Relaxed structures from a DFT study of Y on In's site in InP (F-43m)

They can include metastable forms and reference structures, such as a clean host or a free molecule. Learned potentials proposed many of the starting structures, and made any amorphous part.

A periodic cell (In127P128Y), relaxed in HSE06:
256
Lattice="-11.8044 11.8044 11.8044 11.8044 -11.8044 11.8044 11.8044 11.8044 -11.8044" pbc="T T T"
P 13.279 7.376 -7.378
P 10.322 10.305 -7.402
In 5.9 5.9 -5.901
In 11.803 5.903 -5.902
In 17.705 5.901 -5.9
In 8.85 8.847 -5.905
In 11.795 11.774 -5.933
In 8.821 14.748 -5.934
P 10.253 13.206 -4.501
P 7.377 4.427 -4.425
P 13.277 4.428 -4.424
P 10.328 7.378 -4.426
P 7.353 10.304 -4.433
P 4.427 13.28 -4.426
In 5.901 2.951 -2.951
In 11.804 2.951 -2.951
In 17.706 2.951 -2.951
In 8.852 5.903 -2.951
In 14.754 5.903 -2.95
In 11.804 8.855 -2.951
In 2.951 11.804 -2.951
In 8.821 11.773 -2.959
In 5.903 14.755 -2.951
In 2.951 17.706 -2.951
In 5.887 8.839 -2.949
P 1.472 1.478 -1.473
P 7.378 1.475 -1.476
P 19.182 1.476 -1.475
P 4.425 4.426 -1.475
P 10.33 4.428 -1.478
P 16.23 4.427 -1.476
P 1.474 7.377 -1.475
P 7.377 7.377 -1.475
P 13.279 7.379 -1.475
P 4.425 10.328 -1.475
P 10.327 10.329 -1.475
P 1.476 13.282 -1.478
P 7.377 13.278 -1.474
P 4.427 16.231 -1.475
P 1.475 19.181 -1.476
In -0.001 0 0.001
In 5.901 0.001 -0.001
In 11.803 -0.001 0
In 17.705 0.001 -0.001
In 8.858 2.95 -0.005
In 2.95 2.951 0.001
In 14.749 2.952 -0.005
In 0 5.902 0.001
In 5.902 5.901 -0.001
In 11.804 5.903 0
In 14.757 8.848 0.003
In 2.95 8.854 -0.001
In 8.853 8.852 0
In 5.9 11.804 0
In 11.811 11.772 0.032
In 2.951 14.755 0
In 8.821 14.762 0.031
In 5.896 17.709 0.003
P 1.475 -1.476 1.475
P 7.375 -1.472 1.478
P 13.279 -1.475 1.476
P -1.476 1.475 1.477
P 4.426 1.475 1.475
P 10.329 1.475 1.475
P 16.221 1.474 1.467
P 1.475 4.426 1.477
P 7.386 4.427 1.467
P 13.278 4.427 1.475
P -1.477 7.378 1.475
P 4.429 7.38 1.472
P 10.328 7.377 1.476
P 16.233 7.374 1.478
P 1.476 10.337 1.467
P 7.378 10.33 1.475
P 13.285 10.304 1.5
P -1.477 13.281 1.475
P 4.425 13.28 1.476
P 10.327 13.278 1.475
P 1.475 16.23 1.475
P 7.353 16.237 1.5
In 20.654 -0.003 2.945
In 5.916 2.948 2.937
In 17.691 2.953 2.937
In 2.953 5.905 2.945
In -0.003 8.868 2.937
In 5.903 8.855 2.95
In 0.002 20.643 2.937
In 5.9 -2.95 2.953
In 11.806 -2.937 2.966
In 2.95 0 2.95
In 8.853 0.001 2.952
In 14.753 0.001 2.95
In -0.001 2.951 2.953
In 11.804 2.951 2.951
In -2.952 5.902 2.95
In 8.854 5.901 2.95
In 14.754 5.9 2.952
In 11.801 8.839 2.966
In -2.951 11.805 2.952
In 2.949 11.806 2.951
In 8.853 11.804 2.952
In -0.001 14.755 2.951
In 5.887 14.753 2.966
In -2.951 17.705 2.95
In 2.949 17.706 2.952
P 7.374 -4.424 4.431
P 13.279 -4.427 4.428
P 4.425 -1.475 4.428
P 10.327 -1.467 4.436
P 16.226 -1.478 4.424
P 1.476 1.474 4.427
P 7.378 1.475 4.427
P 13.279 1.476 4.428
P 19.157 1.469 4.403
P -1.478 4.428 4.427
P 4.45 4.433 4.402
P 10.328 4.426 4.428
P 16.229 4.426 4.426
P -4.427 7.377 4.428
P 1.48 7.402 4.403
P 7.381 7.38 4.424
P 13.28 7.369 4.436
P -1.476 10.33 4.426
P 4.429 10.333 4.424
P 10.328 10.328 4.428
P -4.419 13.279 4.435
P 1.474 13.279 4.428
P 7.377 13.28 4.428
P -1.475 16.231 4.427
P 4.417 16.232 4.436
In 11.803 -5.902 5.902
In 2.95 -2.952 5.902
In 8.853 -2.95 5.904
In 14.753 -2.952 5.903
In 5.902 0 5.902
In 11.805 0.005 5.908
In 17.7 -0.003 5.9
In 2.982 2.959 5.87
In 8.852 2.951 5.903
In 14.756 2.951 5.903
In -5.904 5.902 5.902
In 0.006 5.933 5.871
In 5.907 5.905 5.9
In 11.803 5.897 5.908
In -2.952 8.855 5.902
In 2.953 8.859 5.899
In 8.854 8.854 5.903
In 14.754 8.852 5.904
In -5.902 11.805 5.904
In -0.001 11.803 5.903
In 5.902 11.806 5.903
In -2.947 14.756 5.908
In 2.945 14.754 5.908
P 1.55 4.501 7.302
P 7.378 -7.379 7.378
P 4.426 -4.428 7.378
P 10.329 -4.427 7.378
P 16.222 -4.435 7.377
P 1.476 -1.475 7.376
P 7.378 -1.476 7.378
P 13.279 -1.475 7.379
P 4.425 1.474 7.376
P 10.326 1.478 7.38
P -4.427 4.428 7.377
P 7.376 4.427 7.378
P 13.281 4.424 7.38
P -7.38 7.378 7.378
P -1.478 7.377 7.376
P 4.45 7.402 7.372
P 10.328 7.377 7.379
P -4.428 10.33 7.378
P 1.475 10.328 7.378
P 7.386 10.337 7.377
P -7.379 13.281 7.378
P -1.474 13.278 7.38
P 4.425 13.28 7.379
In 2.981 5.933 8.846
In 11.804 -8.853 8.854
In 8.858 -5.908 8.853
In 14.749 -5.908 8.855
In 5.916 -2.966 8.851
In 11.804 -2.951 8.854
In 2.981 -0.031 8.862
In 8.851 0 8.854
Y 0 2.952 8.853
In 5.9 2.951 8.853
In 11.804 2.951 8.854
In -2.983 5.933 8.861
In 8.852 5.902 8.853
In -5.917 8.868 8.851
In -0.001 8.851 8.853
In 5.916 8.867 8.856
In 11.804 8.853 8.854
In -2.952 11.803 8.854
In 2.95 11.803 8.853
In 8.858 11.809 8.855
P 10.33 -7.38 10.331
P 7.385 -4.435 10.33
P 4.45 -1.5 10.335
P 10.328 -1.475 10.328
P 7.376 1.476 10.329
P 4.425 4.428 10.33
P 10.326 4.424 10.327
P -4.452 7.402 10.335
P 1.476 7.377 10.33
P 7.378 7.378 10.329
P -7.387 10.337 10.33
P -1.476 10.328 10.329
P 4.426 10.33 10.329
P 10.329 10.329 10.329
P 1.472 13.278 10.327
P 1.548 1.401 10.404
P -1.551 4.501 10.404
In 8.852 -8.854 11.806
In 5.902 -5.904 11.804
In 8.854 -2.952 11.804
In 5.907 -0.003 11.807
In 11.802 0.005 11.799
In 2.981 2.943 11.835
In 8.851 2.951 11.804
In -0.008 5.933 11.836
In 5.902 5.902 11.804
In 11.805 5.897 11.799
In -8.855 8.854 11.804
In -2.955 8.859 11.807
In 2.95 8.854 11.804
In 8.853 8.852 11.803
P 7.376 -7.378 13.279
P 7.381 -1.478 13.283
P 4.45 1.47 13.304
P 1.476 4.427 13.28
P 7.378 4.426 13.28
P -7.382 7.38 13.283
P -1.482 7.401 13.304
P 4.425 7.376 13.279
P 10.327 7.369 13.272
P 7.374 10.326 13.276
In 5.903 -2.952 14.757
In 2.953 -0.003 14.761
In -0.001 2.951 14.754
In 5.915 2.953 14.77
In -2.954 5.905 14.761
In 2.95 5.902 14.757
In 5.9 8.851 14.754
P 4.428 -1.478 16.235
P 1.475 1.475 16.23
P -1.476 4.426 16.23
P 4.426 4.426 16.232
P 7.374 7.373 16.228
In -0.001 0 17.706
In -2.952 2.951 17.706
In 2.95 2.951 17.706
P 1.474 -1.475 19.182
P -1.474 1.478 19.181
P 1.472 4.424 19.181
In 2.945 0.005 20.657

A periodic cell (In127P128Y), relaxed in DD-r2SCAN (10.3% exact exchange):
256
Lattice="-11.784 11.784 11.784 11.784 -11.784 11.784 11.784 11.784 -11.784" pbc="T T T"
P 13.257 7.364 -7.365
P 10.304 10.286 -7.39
In 5.891 5.891 -5.891
In 11.783 5.893 -5.892
In 17.675 5.891 -5.89
In 8.835 8.832 -5.895
In 11.775 11.752 -5.924
In 8.806 14.722 -5.924
P 10.234 13.18 -4.495
P 7.365 4.419 -4.418
P 13.254 4.421 -4.416
P 10.31 7.366 -4.419
P 7.339 10.286 -4.425
P 4.419 13.257 -4.419
In 8.806 11.752 -2.954
In 5.891 2.946 -2.946
In 11.783 2.946 -2.946
In 17.675 2.946 -2.946
In 8.837 5.893 -2.946
In 14.729 5.893 -2.946
In 5.876 8.823 -2.943
In 11.783 8.84 -2.946
In 2.946 11.784 -2.946
In 5.893 14.73 -2.946
In 2.946 17.676 -2.946
P 1.47 1.476 -1.471
P 7.365 1.473 -1.474
P 19.149 1.474 -1.473
P 4.418 4.418 -1.473
P 10.313 4.421 -1.475
P 16.202 4.419 -1.474
P 1.471 7.364 -1.473
P 7.364 7.364 -1.473
P 13.256 7.366 -1.473
P 4.417 10.311 -1.473
P 10.309 10.312 -1.472
P 1.474 13.26 -1.475
P 7.365 13.256 -1.472
P 4.419 16.203 -1.473
P 1.473 19.148 -1.474
In -0.001 0 0.001
In 5.891 0.001 -0.001
In 11.783 -0.001 0
In 17.675 0.001 -0.001
In 2.945 2.946 0.001
In 8.843 2.945 -0.006
In 14.724 2.947 -0.006
In 0 5.892 0.001
In 5.892 5.891 -0.001
In 11.784 5.893 0
In 2.944 8.839 -0.001
In 8.837 8.837 0
In 14.732 8.832 0.003
In 5.89 11.784 0
In 11.791 11.752 0.032
In 2.946 14.73 0
In 8.806 14.738 0.032
In 5.886 17.679 0.003
P 1.472 -1.473 1.472
P 7.362 -1.469 1.476
P 13.257 -1.472 1.474
P -1.474 1.473 1.474
P 4.419 1.473 1.472
P 10.311 1.473 1.473
P 16.193 1.472 1.464
P 1.472 4.419 1.474
P 7.374 4.42 1.464
P 13.255 4.419 1.473
P -1.474 7.365 1.472
P 4.421 7.368 1.469
P 10.31 7.364 1.474
P 1.473 10.32 1.464
P 7.365 10.312 1.472
P 13.262 10.286 1.498
P -1.474 13.258 1.473
P 4.417 13.257 1.474
P 10.309 13.256 1.473
P 1.473 16.202 1.473
P 7.339 16.209 1.498
In 5.89 -2.945 2.947
In 2.945 0 2.945
In 8.838 0.002 2.947
In 14.728 0.001 2.945
In 20.619 -0.003 2.94
In -0.001 2.946 2.948
In 5.906 2.943 2.931
In 11.783 2.946 2.946
In 17.66 2.949 2.931
In -2.947 5.892 2.945
In 2.948 5.895 2.94
In 8.839 5.891 2.945
In 14.728 5.891 2.947
In 5.893 8.839 2.945
In -0.003 8.853 2.931
In -2.945 11.785 2.947
In 2.944 11.786 2.945
In 8.837 11.784 2.947
In -0.001 14.73 2.946
In -2.946 17.675 2.945
In 2.944 17.675 2.947
In 0.002 20.607 2.931
In 11.786 -2.931 2.961
In 11.781 8.823 2.961
In 5.876 14.727 2.961
P 7.362 -4.416 4.423
P 13.257 -4.419 4.42
P 4.418 -1.472 4.42
P 10.31 -1.464 4.428
P 16.198 -1.476 4.416
P 1.474 1.472 4.42
P 7.365 1.473 4.419
P 13.257 1.474 4.42
P 19.123 1.467 4.394
P -1.475 4.42 4.42
P 4.443 4.425 4.394
P 10.31 4.418 4.42
P 16.201 4.419 4.419
P -4.419 7.364 4.42
P 1.478 7.39 4.394
P 7.369 7.368 4.417
P 13.257 7.356 4.428
P -1.474 10.312 4.419
P 4.421 10.315 4.416
P 10.31 10.311 4.42
P -4.411 13.256 4.428
P 1.471 13.257 4.42
P 7.364 13.257 4.42
P -1.473 16.203 4.42
P 4.409 16.204 4.428
In 11.783 -5.892 5.891
In 2.945 -2.947 5.892
In 8.838 -2.945 5.894
In 14.728 -2.947 5.893
In 5.892 0 5.892
In 11.784 0.006 5.898
In 17.67 -0.003 5.889
In 8.836 2.946 5.892
In 14.73 2.946 5.892
In 2.977 2.954 5.86
In -5.894 5.892 5.892
In 0.007 5.924 5.86
In 5.897 5.895 5.889
In 11.782 5.886 5.898
In -2.947 8.839 5.892
In 2.948 8.844 5.889
In 8.839 8.839 5.893
In 14.728 8.837 5.894
In -5.892 11.785 5.894
In 0 11.783 5.892
In 5.892 11.786 5.893
In -2.941 14.731 5.898
In 2.94 14.729 5.898
P 1.549 4.496 7.289
P 7.365 -7.366 7.365
P 4.419 -4.42 7.365
P 10.311 -4.42 7.365
P 16.193 -4.428 7.364
P 1.474 -1.472 7.364
P 7.365 -1.473 7.365
P 13.257 -1.472 7.366
P 4.418 1.472 7.364
P 10.309 1.475 7.368
P -4.419 4.42 7.364
P 7.363 4.419 7.365
P 13.258 4.417 7.368
P -7.367 7.365 7.365
P -1.475 7.364 7.364
P 4.443 7.39 7.359
P 10.31 7.364 7.366
P -4.42 10.312 7.365
P 1.472 10.31 7.365
P 7.374 10.32 7.364
P -7.366 13.258 7.365
P -1.471 13.255 7.368
P 4.418 13.257 7.366
In 11.783 -8.838 8.838
In 8.843 -5.898 8.837
In 14.724 -5.898 8.839
In 5.906 -2.961 8.836
In 11.783 -2.946 8.838
In 2.977 -0.032 8.846
In 8.836 0 8.838
Y -0.001 2.946 8.838
In 5.89 2.946 8.838
In 11.783 2.946 8.838
In -2.979 5.924 8.846
In 2.977 5.924 8.83
In 8.836 5.892 8.838
In -0.001 8.836 8.838
In 11.783 8.838 8.838
In -5.908 8.853 8.836
In 5.906 8.853 8.841
In -2.947 11.783 8.838
In 2.945 11.783 8.838
In 8.843 11.79 8.839
P 10.313 -7.367 10.313
P 7.374 -4.428 10.312
P 4.443 -1.498 10.317
P 10.31 -1.472 10.31
P 7.363 1.473 10.311
P 4.418 4.42 10.312
P 10.309 4.417 10.309
P -4.445 7.39 10.317
P 1.474 7.364 10.312
P 7.365 7.365 10.311
P -7.375 10.32 10.312
P -1.474 10.31 10.311
P 4.419 10.312 10.311
P 10.311 10.312 10.311
P 1.47 13.255 10.309
P 1.549 1.397 10.388
P -1.55 4.496 10.388
In 8.837 -8.838 11.785
In 5.892 -5.893 11.783
In 8.839 -2.947 11.783
In 5.897 -0.003 11.787
In 11.782 0.006 11.778
In 2.977 2.938 11.816
In 8.836 2.946 11.784
In -0.009 5.924 11.816
In 5.892 5.892 11.784
In 11.784 5.886 11.778
In -8.84 8.839 11.783
In -2.949 8.844 11.787
In 2.945 8.839 11.784
In 8.838 8.837 11.783
P 10.31 7.356 13.248
P 7.364 -7.365 13.256
P 4.421 -4.423 13.26
P 7.369 -1.476 13.26
P 4.443 1.467 13.282
P 1.474 4.42 13.257
P 7.365 4.419 13.258
P -7.37 7.368 13.26
P -1.48 7.39 13.282
P 4.418 7.364 13.256
P 7.362 10.308 13.253
In 5.893 -2.947 14.731
In 2.948 -0.003 14.736
In -0.001 2.946 14.728
In 5.906 2.949 14.745
In -2.949 5.895 14.736
In 2.945 5.892 14.731
In 5.89 8.837 14.729
P 4.421 -1.476 16.207
P 1.472 1.473 16.202
P -1.474 4.419 16.202
P 4.419 4.419 16.204
P 7.362 7.361 16.2
In 0 0 17.675
In -2.947 2.946 17.675
In 2.945 2.946 17.675
P 1.471 -1.472 19.149
P -1.471 1.475 19.147
P 1.47 4.417 19.147
In 2.94 0.006 20.621

A periodic cell (In127P128Y), relaxed in r2SCAN:
256
Lattice="-11.8135 11.8135 11.8135 11.8135 -11.8135 11.8135 11.8135 11.8135 -11.8135" pbc="T T T"
P 13.29 7.383 -7.384
P 10.33 10.312 -7.408
In 5.905 5.905 -5.906
In 11.813 5.908 -5.907
In 17.719 5.906 -5.905
In 8.857 8.854 -5.909
In 11.804 11.783 -5.938
In 8.828 14.759 -5.938
P 10.262 13.216 -4.504
P 7.383 4.43 -4.429
P 13.287 4.432 -4.427
P 10.336 7.385 -4.43
P 7.358 10.312 -4.436
P 4.431 13.29 -4.43
In 5.906 2.953 -2.953
In 11.813 2.953 -2.953
In 17.72 2.953 -2.953
In 8.86 5.908 -2.953
In 14.766 5.908 -2.953
In 5.891 8.845 -2.951
In 11.813 8.862 -2.953
In 2.954 11.814 -2.953
In 8.829 11.783 -2.962
In 5.908 14.767 -2.953
In 2.954 17.72 -2.953
P 1.474 1.479 -1.475
P 7.383 1.476 -1.477
P 19.197 1.478 -1.476
P 4.429 4.429 -1.476
P 10.339 4.432 -1.479
P 16.242 4.43 -1.477
P 1.475 7.383 -1.476
P 7.383 7.383 -1.476
P 13.29 7.385 -1.477
P 4.429 10.337 -1.476
P 10.335 10.338 -1.475
P 1.478 13.293 -1.479
P 7.384 13.289 -1.475
P 4.431 16.244 -1.477
P 1.476 19.196 -1.477
In -0.001 0 0.001
In 5.905 0.001 -0.001
In 11.813 -0.001 0
In 17.719 0.001 -0.001
In 2.953 2.954 0.001
In 8.865 2.952 -0.006
In 14.761 2.954 -0.005
In 0 5.907 0.001
In 5.907 5.906 -0.001
In 11.813 5.908 0
In 2.952 8.861 -0.001
In 8.86 8.86 0
In 14.769 8.854 0.003
In 5.906 11.814 0
In 11.821 11.782 0.031
In 2.954 14.767 0
In 8.829 14.775 0.031
In 5.9 17.723 0.003
P 1.476 -1.477 1.476
P 7.38 -1.473 1.48
P 13.29 -1.476 1.477
P -1.477 1.477 1.478
P 4.43 1.477 1.476
P 10.337 1.476 1.476
P 16.234 1.476 1.468
P 1.476 4.43 1.478
P 7.392 4.431 1.468
P 13.289 4.43 1.476
P -1.477 7.384 1.476
P 4.432 7.386 1.473
P 10.336 7.383 1.477
P 1.477 10.346 1.468
P 7.384 10.338 1.476
P 13.296 10.312 1.501
P -1.478 13.291 1.476
P 4.429 13.29 1.477
P 10.335 13.289 1.476
P 1.476 16.243 1.476
P 7.358 16.25 1.501
In 20.67 -0.003 2.948
In 5.921 2.951 2.939
In 17.705 2.956 2.939
In 2.955 5.91 2.948
In -0.003 8.875 2.939
In 0.002 20.659 2.939
In 5.905 -2.952 2.955
In 11.816 -2.939 2.968
In 2.953 0 2.953
In 8.86 0.001 2.954
In 14.765 0.001 2.953
In -0.001 2.953 2.955
In 11.813 2.953 2.954
In -2.954 5.907 2.953
In 8.861 5.906 2.953
In 14.765 5.905 2.954
In 11.81 8.845 2.968
In 5.908 8.862 2.952
In -2.953 11.814 2.954
In 2.952 11.815 2.953
In 8.86 11.814 2.954
In -0.001 14.767 2.954
In 5.891 14.764 2.968
In -2.953 17.719 2.953
In 2.951 17.719 2.954
P 7.38 -4.427 4.434
P 13.29 -4.43 4.431
P 4.429 -1.476 4.431
P 10.335 -1.468 4.439
P 16.239 -1.479 4.428
P 1.477 1.476 4.431
P 7.384 1.477 4.43
P 13.29 1.478 4.431
P 19.172 1.471 4.406
P -1.478 4.431 4.431
P 4.454 4.436 4.405
P 10.336 4.429 4.431
P 16.242 4.43 4.43
P -4.43 7.383 4.431
P 1.482 7.408 4.405
P 7.387 7.386 4.428
P 13.29 7.375 4.439
P -1.477 10.338 4.43
P 4.432 10.341 4.428
P 10.336 10.337 4.431
P -4.422 13.289 4.439
P 1.475 13.29 4.431
P 7.383 13.29 4.431
P -1.476 16.244 4.431
P 4.421 16.244 4.439
In 11.813 -5.907 5.906
In 2.953 -2.954 5.907
In 8.86 -2.952 5.908
In 14.765 -2.954 5.908
In 5.907 0 5.907
In 11.814 0.006 5.913
In 17.714 -0.003 5.904
In 2.984 2.962 5.876
In 8.858 2.954 5.907
In 14.767 2.953 5.907
In -5.908 5.907 5.907
In 0.008 5.938 5.876
In 5.912 5.91 5.904
In 11.812 5.901 5.913
In -2.954 8.861 5.907
In 2.955 8.866 5.904
In 8.861 8.861 5.908
In 14.765 8.859 5.908
In -5.907 11.814 5.908
In 0 11.812 5.907
In 5.907 11.815 5.908
In -2.948 14.768 5.913
In 2.947 14.766 5.913
P 1.551 4.505 7.309
P 7.383 -7.384 7.383
P 4.43 -4.431 7.383
P 10.337 -4.431 7.383
P 16.234 -4.439 7.383
P 1.477 -1.476 7.382
P 7.384 -1.477 7.383
P 13.29 -1.476 7.385
P 4.429 1.476 7.382
P 10.334 1.479 7.386
P -4.43 4.431 7.382
P 7.382 4.43 7.384
P 13.291 4.428 7.386
P -7.385 7.384 7.383
P -1.478 7.383 7.382
P 4.454 7.408 7.378
P 10.336 7.383 7.385
P -4.431 10.338 7.383
P 1.476 10.336 7.384
P 7.392 10.346 7.383
P -7.385 13.291 7.383
P -1.475 13.288 7.386
P 4.429 13.29 7.385
In 11.813 -8.86 8.86
In 8.865 -5.912 8.859
In 14.761 -5.912 8.861
In 5.921 -2.968 8.858
In 11.813 -2.953 8.86
In 2.984 -0.031 8.869
In 8.858 0 8.861
Y 0 2.954 8.86
In 5.904 2.953 8.86
In 11.813 2.953 8.86
In -2.985 5.938 8.869
In 2.984 5.938 8.852
In 8.858 5.907 8.86
In -5.922 8.875 8.858
In -0.001 8.858 8.86
In 5.921 8.875 8.863
In 11.813 8.86 8.86
In -2.954 11.812 8.861
In 2.953 11.812 8.86
In 8.865 11.819 8.861
P 10.339 -7.386 10.339
P 7.392 -4.439 10.338
P 4.454 -1.501 10.343
P 10.336 -1.476 10.336
P 7.382 1.477 10.337
P 4.429 4.431 10.338
P 10.334 4.428 10.335
P -4.455 7.408 10.343
P 1.477 7.383 10.338
P 7.384 7.384 10.337
P -7.393 10.346 10.338
P -1.477 10.336 10.337
P 4.43 10.338 10.337
P 10.337 10.337 10.337
P 1.474 13.288 10.335
P 1.55 1.403 10.411
P -1.551 4.504 10.411
In 8.86 -8.86 11.815
In 5.907 -5.908 11.813
In 8.861 -2.954 11.813
In 5.912 -0.003 11.816
In 11.812 0.006 11.808
In 2.984 2.945 11.845
In 8.858 2.953 11.814
In -0.009 5.938 11.845
In 5.907 5.907 11.814
In 11.814 5.901 11.808
In -8.862 8.861 11.813
In -2.957 8.866 11.816
In 2.953 8.861 11.814
In 8.86 8.859 11.812
P 7.383 -7.383 13.289
P 4.432 -4.434 13.293
P 7.387 -1.479 13.293
P 4.454 1.471 13.315
P 1.477 4.431 13.289
P 7.384 4.43 13.291
P -7.388 7.386 13.293
P -1.483 7.408 13.315
P 4.429 7.383 13.29
P 10.335 7.375 13.281
P 7.38 10.334 13.286
In 5.907 -2.955 14.768
In 2.955 -0.003 14.773
In -0.001 2.953 14.765
In 5.921 2.956 14.782
In -2.957 5.909 14.773
In 2.953 5.907 14.768
In 5.905 8.859 14.766
P 4.432 -1.479 16.248
P 1.476 1.477 16.243
P -1.477 4.43 16.243
P 4.43 4.43 16.245
P 7.38 7.379 16.241
In 0 0 17.719
In -2.954 2.954 17.719
In 2.953 2.953 17.719
P 1.475 -1.476 19.197
P -1.475 1.479 19.195
P 1.474 4.428 19.195
In 2.947 0.006 20.673
